Simulation summary

According to HSE06 hybrid DFT, Hf substituting for Ti in Ti2PdAl8 (space group P4/mmm) (1 in 8) has a substitution energy of -0.02 eV.